Simulation summary

N on O's site with added F near the interface of amorphous SiO2 on amorphous InGaZnO4 (6.5 Å into the amorphous InGaZnO4 from interface 1) was studied in TASK (remark: one site in one model; a metastable level in HSE06; the glass itself may hold the carrier; includes a wider rearrangement of the stack; an unsure charge correction; the same calculation in HSE06 missed its lab check), where its transition level above valence band of amorphous InGaZnO4 (+3/+2) equals 1.88 eV.